Calculated properties

According to HSE06, a defect pair of a beryllium-on-boron substitution and a nitrogen-on-boron antisite in hexagonal boron nitride (at the measured lattice, charge 0, spin 1/2, about Cs symmetry, nucleus: N with 1 N at 1.34 Å, 1 B at 1.45 Å and 1 Be at 1.59 Å, 1.34 Å from the atom with the most spin) has a net p spin on the atom (in its PAW sphere) of 0.105 electrons.
According to HSE06 on r²SCAN geometries, an O atom (neighbours Ga at 1.99 Å (which has 5 O), In at 2.15 Å (5 O), In at 2.22 Å (6 O), In at 2.23 Å (5 O); 2.49 Å from the defect) at an O vacancy holding one H (charge +1; as H on metal; the missing O was bonded to 4 In; nearest metals In at 2.0 Å, In at 2.2 Å, In at 2.3 Å, In at 2.6 Å and In at 3.6 Å) in a-In-Ga-O (cation ratio In:Ga = 2:1) (remark: such values missed their lab check; a learned potential made the glass) has a quadrupole coupling C_Q of ¹⁷O of 2.55 MHz and a field-gradient asymmetry η of 0.60.
At the optB88-vdW//rev-vdW-DF2 level, the surface reaction PCH3_ads → CH3_ads + P_ads on single-crystal Cu(111) (remark: the same calculation in rev-vdW-DF2 missed its lab check) shows an activation barrier from the adsorbed reactant of 1.24 eV.
At the r2SCAN level, an In atom (with a share of the trapped electrons; neighbours O at 2.12, 2.20, 2.21 and 2.34 Å; nearest metal Ga at 2.69 Å; 4.77 Å from the defect) at interstitial H (charge -1; as a hydroxyl; nearest metals Ga at 2.3 Å, In at 2.5 Å, Ga at 2.5 Å, In at 2.6 Å and In at 2.9 Å) in amorphous In-Ga-Zn oxide (In:Ga:Zn = 3:2:1) (remark: a learned potential made the glass; metals trap two of the electrons, and in HSE06 such forms are almost never as stable as charge +1; includes a lasting rearrangement of the glass) shows a gain of s electrons in the atom's sphere (relative to the same atom without the defect) of 0.10.
According to r2SCAN, a Zn atom (bonded to 3 O at 1.85 to 1.96 Å) in amorphous In-Ga-Zn-O (In:Ga:Zn = 2:3:1) (defect-free, quenched sample 3) (remark: such values missed their lab check; a learned potential made the glass) has a quadrupole coupling C_Q of ⁶⁷Zn of 48.1 MHz and a field-gradient asymmetry η of 0.63.
At the harmonic transition-state theory on RPBE//rev-vdW-DF2 level, SiClI(ads) → SiCl(ads) + I(ads) on Ti5Si3(0001) with mixed Si/Ti termination (remark: the program warned about an electronic state; further bonds break past the saddle) shows a log10 of the forward rate constant in s⁻¹ (200 °C) of 1.6, a log10 of the forward rate constant in s⁻¹ (300 °C) of 3.5, a log10 of the forward rate constant in s⁻¹ (400 °C) of 4.9 and a log10 of the backward rate constant in s⁻¹ (300 °C, per site at unit coverages) of -3.0.
At the G0W0@ωB97X-D3(BJ)//ωB97X-D3(BJ) level, gaseous SbH2(NH2) (name: amidodihydridoantimony) (remark: not checked against measurements) shows a binding energy of occupied level 2 (counted from the highest, with levels of like energy grouped) of 9.9 eV, a binding energy of occupied level 3 (counted from the highest, with levels of like energy grouped) of 12.3 eV, a binding energy of occupied level 4 (counted from the highest, with levels of like energy grouped) of 13.4 eV, a binding energy of occupied level 5 (counted from the highest, with levels of like energy grouped) of 16.4 eV, a binding energy of occupied level 6 (counted from the highest, with levels of like energy grouped) of 18.4 eV and a binding energy of occupied level 7 (counted from the highest, with levels of like energy grouped) of 26.5 eV.
At the optB88-vdW//rev-vdW-DF2 level, CH2CC adsorbed on Al-terminated Ni2Al3(10-11) (remark: the same calculation in rev-vdW-DF2 missed its lab check) shows a formation energy (against CH4(g) and H2(g)) of 3.32 eV.
According to r²SCAN with HSE06 band edges, a palladium interstitial defect in HZO (space group P-1) (an ordered alloy, with the pure elements as reservoirs) (remark: a lower state may be missing; not checked against measurements) has a formation energy with Fermi level in mid gap of 3.45 eV and a most stable charge with Fermi level in mid gap of 2 e.
At the LAK ΔSCF on r²SCAN geometries level, a Zn atom (neighbours O at 1.87, 1.94 and 1.95 Å; nearest metal Zn at 2.79 Å; 2.41 Å from the defect) at an O vacancy (charge +2; the missing O was bonded to 4 Zn; nearest metals Zn at 2.1 Å, Zn at 2.4 Å, Zn at 2.5 Å, Zn at 2.5 Å and Zn at 3.0 Å) in amorphous Ga-Zn oxide (Ga:Zn = 1:5) (remark: not checked against measurements; a learned potential made the glass; without the cell's charged background, about 0.2 eV higher per unit of positive charge) shows a core-level Zn 2p binding-energy shift (relative to its element's mean in the defect-free film) of 1.12 eV.
At the rev-vdW-DF2//r²SCAN+rVV10 level, the etch step (*Ge)GeF3 + HCl(g) → *GeH + GeClF3(g) (HCl breaking the last Ge-Ge back bond; once the site has reacted with 2 HF) on Ge(111), with one H on each top Ge atom (1.25 nm² cell) (remark: not checked against measurements) shows an adsorption energy before reaction (negative if bound) of -0.30 eV.
At the HSE06 level, a defect pair of a silicon-on-hafnium antisite and a hafnium vacancy in hafnium silicate (space group I41/amd) (charge 0, spin 1, about C1 symmetry, nucleus: O with 1 Si at 1.70 Å and 1 Hf at 2.37 Å, with the most spin) shows a net p spin on the atom (in its PAW sphere) of 0.698 electrons.
According to ωB97X-D3(BJ), the ZrCl4 + BBr3 → ZrBrCl3 + BBr2Cl ligand-exchange transition state in the gas phase (singlet path, step 1 of 2) has a Zr-Cl distance (bond that the reaction breaks) of 2.42 Å, a Zr-Cl Mayer bond order (bond that the reaction breaks) of 0.86, a B-Br distance (bond that the reaction breaks) of 1.98 Å, a B-Br Mayer bond order (bond that the reaction breaks) of 1.01, a Zr-Br distance (bond that the reaction forms) of 2.88 Å and a Zr-Br Mayer bond order (bond that the reaction forms) of 0.40.
According to B2GP-PLYP-D3(BJ)//ωB97X-D3(BJ), gaseous V(NtBu)F3 (name: (tert-butylimido)trifluorovanadium) (remark: not checked against measurements; the double hybrid and the other functionals disagree; the ion is at best metastable) has an adiabatic ionization energy of 11.32 eV.
According to r2SCAN, a defect pair of a calcium-on-aluminum substitution and a zinc-on-aluminum substitution in w-aluminum nitride (in its lowest form at each charge) (remark: not checked against measurements) has a relaxation volume (charge 0) of 15.1 Å³, a slope of the formation energy with tensile biaxial strain in the (001) plane (charge 0) of -367 meV/%, a slope of the formation energy with tensile strain under uniaxial stress along [100] (charge 0, minimum over orientations) of -135 meV/% and a slope of the formation energy with tensile strain under uniaxial stress along [100] (charge 0, maximum over orientations) of -129 meV/%.
According to r2SCAN, an O atom (bonded to 2 In and 2 Ga; 3.95 Å from the defect) at an O vacancy (charge 0; the missing O was bonded to 2 In and 2 Zn; nearest metals In at 1.7 Å, Zn at 1.7 Å, In at 2.4 Å, Zn at 2.7 Å and Zn at 3.1 Å) in amorphous In-Ga-Zn-O (In:Ga:Zn = 5:1:6) (remark: such values missed their lab check; a learned potential made the glass) has a quadrupole coupling C_Q of ¹⁷O of 3.23 MHz and a field-gradient asymmetry η of 0.38.
At the r²SCAN+rVV10 + SOC level, Zn on Sn's site beside a vacancy of S in free-standing monolayer 1T-SnS2 (remark: the same atoms are lower as another defect; an unsure charge correction; such values missed their lab check) shows a transition level above valence band (+2/0) of 0.18 eV, a transition level below conduction band (+2/0) of 1.78 eV and a transition level relative to the vacuum level (+2/0) of -6.93 eV.
According to transition-state theory on rev-vdW-DF2//r²SCAN+rVV10, the etch step Cl2(g) → Cl (held as an anion, near the surface but with no covalent bond to it) + Cl (on the site's own Si and its neighbour Si), with the surface's Si-Si parted (the first reaction of Cl2 near the Si-Ge back bond of (*Ge)(*Si)(*SiCl)SiCl; Ge in place of one of the site's Si neighbours) on Si(100)-(2×1), with one Cl on each dimer atom (1.18 nm² cell) (remark: r2SCAN+rVV10 missed its lab check on barriers; another bond may react more easily) has a log10 of the rate of crossing the barrier in s⁻¹ (from the gas at 1 Torr, per free site, 25 °C) of -4.0, a log10 of the rate of crossing the barrier in s⁻¹ (from the gas at 1 Torr, per free site, 250 °C) of -1.2, a log10 of the rate of crossing the barrier in s⁻¹ (from the gas at 1 Torr, per free site, 600 °C) of 0.4, a log10 of the rate constant of crossing the barrier in s⁻¹ (from the adsorbed state, 25 °C) of 3.0 and a log10 of the rate constant of crossing the barrier in s⁻¹ (from the adsorbed state, 250 °C) of 6.8.
At the HSE06 level, centrosymmetric tetragonal P42/nmc ZrO2 with Se on 3.12% of the anion positions (stress-free, Zr32O62Se2 cell) (remark: not checked against measurements; the tetragonal cell is distorted, and is tetragonal only on average; the cell is held, and may deform if free) shows a mean optical permittivity of 4.86.
According to ωB97M-V//r²SCAN+rVV10, the reaction NH3(g) → NH2* + H* (dissociative adsorption; NH2 goes to the Ga atom and H to the N atom) at two bonded surface atoms (bare Ga and bare N) on pristine GaN(10-10) surface with −1.5% strain applied in the surface plane (1.28 nm² cell) (remark: r2SCAN+rVV10 missed its lab check on barriers) has an activation barrier (from the adsorbed state) of 0.97 eV and a transition-state energy (relative to the separated reactants) of -0.70 eV.
At the DD-PBE0 on HSE06 geometries level, a defect pair of a barium-on-hafnium substitution and a fluorine interstitial defect in monoclinic hafnium oxide (charge 0, spin 1/2, about C1 symmetry, nucleus: Hf with 7 O at 2.05 to 2.19 Å, 2.08 Å from the atom with the most spin) (remark: a lower, rearranged state exists; the isotropic part lacks core polarization) shows an isotropic ¹⁷⁷Hf hyperfine coupling a of -24.4 MHz and an axial ¹⁷⁷Hf hyperfine coupling b (A∥ = a + 2b) of 0.61 MHz.
According to ωB97X-D3(BJ), the pre-reactive complex for gas-phase ligand exchange between TiH2F2 and AlH3 to form TiH3F and AlH2F (singlet) has an entropy at 298 K and 1 bar relative to the separated reactants of -141.5 J/(mol K), a Ti-Al distance (additional bond between the two reactants) of 2.74 Å, a Ti-Al Mayer bond order (additional bond between the two reactants) of 0.45, a H-Al distance (additional bond between the two reactants) of 1.72 Å, a H-Al Mayer bond order (additional bond between the two reactants) of 0.47 and a total Hirshfeld charge on the first reactant's atoms of -0.04 e.
At the binary-encounter-Bethe (BEB) theory on G0W0 levels//ωB97X-D3(BJ) level, gaseous InMe(NMe2)2 (name: bis(dimethylamido)(methyl)indium) (remark: not checked against measurements) shows an electron-impact ionization rate coefficient (Maxwellian electrons, kT = 2 eV) of 1.1e-15 m³/s, an electron-impact ionization rate coefficient (Maxwellian electrons, kT = 3 eV) of 7e-15 m³/s, an electron-impact ionization rate coefficient (Maxwellian electrons, kT = 5 eV) of 3.9e-14 m³/s and an electron-impact ionization rate coefficient (Maxwellian electrons, kT = 10 eV) of 1.8e-13 m³/s.
At the RPBE level, diffusion of the substitutional Mg–Ru-vacancy pair along the Σ3 (112)[1-10] STGB of CsCl-type RuAl (remark: not checked against measurements) shows a segregation energy from the same defect in bulk RuAl (negative if bound) of -0.91 eV.